Calculated properties

1. NH2/OH/NH-terminated a-Si2N2O (1.7, 3.4 and 3.4 groups/nm², respectively), etch step (*N)(*O)2Si(NH2) + HF(g) + HF(g) → (*O)2SiF(NH2) + *NH + HF(g) (HF breaking the Si-N back bond, with a second HF as the proton's relay), attack on the 1.72 Å bond of the Si with pre-reaction bonds to O (1.63, 1.64 Å) and N (1.71, 1.72 Å), in a cell of 1.18 nm²: r2SCAN+rVV10 (remark: its edge-sharing tetrahedra may be unusually reactive; one patch of a glass that a learned potential made; one site of one small amorphous model; the surface is metastable, as it has a lower form) highest occupied eigenvalue of the reacted slab, referenced to the vacuum level, with no gas-phase products present -5.44 eV, slab LUMO energy vs. vacuum after reaction, with any gas-phase product removed -1.08 eV, change in outward dipole moment per cell after the reaction step and removal of any gaseous product, relative to the surface before the step 0.09 e Å
2. gaseous HMe-amd, name: N,N'-dimethylacetamidine: G0W0@ωB97X-D3(BJ)//ωB97X-D3(BJ) (remark: not checked against measurements) electron binding energy of occupied level 14, numbered downward from the highest with degenerate levels taken together 22.1 eV, electron binding energy of occupied level 15, numbered downward from the highest with degenerate levels taken together 23.9 eV, electron binding energy of occupied level 16, numbered downward from the highest with degenerate levels taken together 27.0 eV, electron binding energy of occupied level 17, numbered downward from the highest with degenerate levels taken together 29.3 eV